Simulation summary

At the r2SCAN+rVV10 level, Sb2AsSe (space group #8) shows a formation energy of 0.0 eV per atom. At the r2SCAN+rVV10 level, Eu2O3H2 (space group #164) shows a formation energy of -2.2 eV per atom. At the r2SCAN meta-GGA level, a random solid solution of Ir0.25Rh0.75Ge (space group #62) shows a formation energy of -0.5 eV per atom. According to r2SCAN meta-GGA, Ag6SiO8S (space group #141) has a formation energy of -1.1 eV per atom. According to r2SCAN meta-GGA, a random alloy of In1.792La0.208O3 (space group Ia-3) has a formation energy of -2.0 eV per atom. At the r2SCAN+U level, Magnéli phase Ti6O11 (space group P-1) shows a formation energy of -3.3 eV per atom. As measured, it has a formation enthalpy of -5248.1 kJ/mol, or -3.1996 eV/atom (298 K). At the r2SCAN meta-GGA level, CrNiAs (space group P-62m) shows a formation energy of -0.3 eV per atom. According to r2SCAN+rVV10, a random solid solution of (V0.9375Mn0.0625)2O5 (space group #59) has a formation energy of -2.4 eV per atom.